Calculated properties

r²SCAN+D3(BJ) predicts that the TiTaW (11$\bar{2}$0) surface (#156) (9.0 Å film) has a D(E) averaged from about 0.2 eV below to about 0.2 eV above E$_F$ of 1.047 states/eV per atom.
DFT (r2SCAN) predicts that the (10-10) surface of FeCo8Ni3 (P-31m) (3.7 Å film) has a D(E) averaged from about 0.2 eV below to about 0.2 eV above E$_F$ of 0.844 states/eV per atom, a spin polarization P close to the Fermi level of -70.10 % and a max. atomic spin moment m$_s$ of 2.932 μ_B.
WC predicts that the In$_3$AsSb$_2$ (100) surface (#36) (8.7 Å film) has a D(E) averaged from about 0.2 eV below to about 0.2 eV above E$_F$ of 0.353 states/eV per atom.
r²SCAN+rVV10 gives MgY$_2$CoO$_6$ (#148) (remark: doubtful: the run may have ended in a false, metastable or unconverged electronic or spin state) a D(E) averaged from about 0.2 eV below to about 0.2 eV above E$_F$ of 0.494 states/eV per atom, a spin polarization P close to the Fermi level of -100 % and a max. atomic spin moment m$_s$ of 0.751 μ_B.
r²SCAN+rVV10 predicts that the CaYS$_2$ (110) surface (#123) (11.0 Å film) has a D(E) averaged from about 0.2 eV below to about 0.2 eV above E$_F$ of 0.285 states/eV per atom.
DFT-PBEsol gives the Sc$_3$O (10$\bar{1}$0) surface (#167) (6.4 Å film) a D(E) averaged from about 0.2 eV below to about 0.2 eV above E$_F$ of 1.181 states/eV per atom.
hybrid DFT (HSE06) predicts that the RhCo$_2$Ni$_2$Al$_5$ (110) surface (#123) (4.0 Å film) has a D(E) averaged from about 0.2 eV below to about 0.2 eV above E$_F$ of 0.403 states/eV per atom, a spin polarization P close to the Fermi level of 4.92 % and a max. atomic spin moment m$_s$ of 1.762 μ_B.
hybrid DFT (HSE06) gives Y$_5$Bi$_4$Te (#87) a D(E) averaged from about 0.2 eV below to about 0.2 eV above E$_F$ of 0.189 states/eV per atom.
hybrid DFT (HSE06) predicts that the (110) surface of ZrRuSb (F-43m) (19.9 Å film) has a D(E) averaged from about 0.2 eV below to about 0.2 eV above E$_F$ of 0.856 states/eV per atom.
DFT (r2SCAN) predicts that a film with its surfaces parallel to the (001) planes of Zr$_4$NbC$_4$ (about 9 Å thick (on the ordered crystal's own axes), with Ge for the outermost C) has a D(E) averaged from about 0.2 eV below to about 0.2 eV above E$_F$ of 0.604 states/eV per atom.
r²SCAN+SOC gives the RhZn (110) surface (#221) (10.5 Å film) (remark: doubtful: the k-mesh, or the interpolation on it, may be too coarse) a D(E) averaged from about 0.2 eV below to about 0.2 eV above E$_F$ of 0.736 states/eV per atom.
hybrid DFT (HSE06) gives MgAg$_4$Al$_2$ (#166) a D(E) averaged from about 0.2 eV below to about 0.2 eV above E$_F$ of 0.231 states/eV per atom.
HISS gives the Ca$_4$LaSe$_5$ (110) surface (#139) (8.9 Å film) a D(E) averaged from about 0.2 eV below to about 0.2 eV above E$_F$ of 0.144 states/eV per atom.
rMS-RPBEl gives the (110) surface of Mg2ZrRh (P4mm) (9.2 Å film) a D(E) averaged from about 0.2 eV below to about 0.2 eV above E$_F$ of 0.723 states/eV per atom.
DFT-PBEsol gives the (100) TbNi2B2C surface (I4/mmm, No. 139) (3.5 Å film) a D(E) averaged from about 0.2 eV below to about 0.2 eV above E$_F$ of 1.549 states/eV per atom, a spin polarization P close to the Fermi level of -66.56 % and a max. atomic spin moment m$_s$ of 5.748 μ_B.
DFT (LDA) predicts that triiron aluminide (#194) has a D(E) averaged from about 0.2 eV below to about 0.2 eV above E$_F$ of 0.597 states/eV per atom, a spin polarization P close to the Fermi level of -54.51 % and a max. atomic spin moment m$_s$ of 2.328 μ_B. As measured, Fe3Al (D03, Fm-3m) has an ordered moment of 1.46 μB (for Fe, Fe1 site).
DFT-PBEsol gives TaPt2 (I4/mmm) a D(E) averaged from about 0.2 eV below to about 0.2 eV above E$_F$ of 0.411 states/eV per atom, an average band velocity magnitude at E$_F$ of 5.132 10⁵ m/s, a polycrystalline shear modulus in the Voigt-Reuss-Hill approximation of 74.00 GPa, a Hill Young's modulus E$_H$ of 203.9 GPa, a stiffness matrix element C11 of 321.6 GPa and a stiffness matrix element C12 of 299.8 GPa.
hybrid DFT (HSE06) gives the EuCdSn (10$\bar{1}$0) surface (#186) (4.2 Å film) (remark: doubtful) a D(E) averaged from about 0.2 eV below to about 0.2 eV above E$_F$ of 0.231 states/eV per atom.
TM gives the Y$_2$Pd$_6$Sb$_3$ (10$\bar{1}$0) surface (#189) (13.1 Å film) a D(E) averaged from about 0.2 eV below to about 0.2 eV above E$_F$ of 0.472 states/eV per atom.
DFT-PBEsol gives the Ca$_2$Pd$_6$Ga (001) surface (#12) (11.7 Å film) a D(E) averaged from about 0.2 eV below to about 0.2 eV above E$_F$ of 0.375 states/eV per atom.
BEEF-vdW gives the Hf$_2$Zr$_3$N$_4$ (10$\bar{1}$0) surface (#164) (8.3 Å film) a D(E) averaged from about 0.2 eV below to about 0.2 eV above E$_F$ of 0.571 states/eV per atom.
hybrid DFT (HSE06) gives the (110) surface of Au3Cu2Ge (P4/mmm) (4.4 Å film) (remark: doubtful) a D(E) averaged from about 0.2 eV below to about 0.2 eV above E$_F$ of 0.239 states/eV per atom.
DFT-PBEsol gives the (110) surface of MoIr3Al2 (P4/mmm) (4.1 Å film) (remark: doubtful) a D(E) averaged from about 0.2 eV below to about 0.2 eV above E$_F$ of 0.984 states/eV per atom.
DFT (r2SCAN) predicts that RhCo$_2$Ni (#99) has a D(E) averaged from about 0.2 eV below to about 0.2 eV above E$_F$ of 0.883 states/eV per atom, an average band velocity magnitude at E$_F$ of 3.854 10⁵ m/s, a spin polarization P close to the Fermi level of -62.36 % and a max. atomic spin moment m$_s$ of 2.013 μ_B.
hybrid DFT (HSE06) predicts that the LaYAl$_2$ (110) surface (#123) (15.5 Å film) has a D(E) averaged from about 0.2 eV below to about 0.2 eV above E$_F$ of 0.334 states/eV per atom.
DFT-PBEsol gives the PtNi$_2$Cu$_3$ (11$\bar{2}$0) surface (#187) (6.4 Å film) a D(E) averaged from about 0.2 eV below to about 0.2 eV above E$_F$ of 1.100 states/eV per atom, a spin polarization P close to the Fermi level of -42.19 % and a max. atomic spin moment m$_s$ of 0.508 μ_B.
DFT (r2SCAN) gives Ag$_4$Al$_3$ (#8) a D(E) averaged from about 0.2 eV below to about 0.2 eV above E$_F$ of 0.290 states/eV per atom.
HISS predicts that the δ′-dititanium nitride (101) surface (3.7 Å film) has a D(E) averaged from about 0.2 eV below to about 0.2 eV above E$_F$ of 0.439 states/eV per atom.
hybrid DFT (HSE06) predicts that the (0001) surface of Pt3AuSb8 (R-3) (11.3 Å film) has a D(E) averaged from about 0.2 eV below to about 0.2 eV above E$_F$ of 0.376 states/eV per atom.
DFT (r2SCAN) gives the Hf$_4$RhPd (100) surface (#65) (4.6 Å film) a D(E) averaged from about 0.2 eV below to about 0.2 eV above E$_F$ of 0.947 states/eV per atom.
hybrid DFT (HSE06) predicts that the (010) surface of MgY3Ir2RhZn2 (Amm2) (12.3 Å film) has a D(E) averaged from about 0.2 eV below to about 0.2 eV above E$_F$ of 0.262 states/eV per atom.
DFT-PBEsol gives Ti$_4$Mo$_3$ (#12) a D(E) averaged from about 0.2 eV below to about 0.2 eV above E$_F$ of 1.306 states/eV per atom, a polycrystalline shear modulus in the Voigt-Reuss-Hill approximation of 48.08 GPa, a Hill Young's modulus E$_H$ of 131.9 GPa, a ν$_H$ of 0.371, an isotropic aggregate V$_P$ of 5.683 km s⁻¹ and an aggregate shear-wave velocity V$_S$ of 2.571 km s⁻¹.